DFT results

| Crystal | Space group | System | measured | Functional | Result |
|---|---|---|---|---|---|
| trigonal La | P-3m1 | no spin | La (P63/mmc): density = 6.2 g/cm³ (293 K), cohesive energy = 102 kcal/mol (heat of sublimation) | DFT (r2SCAN) | ρ 6.11 g/cm^3; cohesive energy E$_{c}$ 3.89 eV per atom; N(E$_{F}$) 1.414 per eV per atom |
| tetragonal Sr$_{4}$Ta$_{3}$O$_{10}$ | I4/mmm | - | - | r2SCAN+rVV10 | ρ 7.57 g/cm^3; E$_{compound}$ − E$_{competing}$ phases 72 meV per atom; cohesive energy E$_{c}$ 6.77 eV per atom; N(E$_{F}$) 0.22 per eV per atom |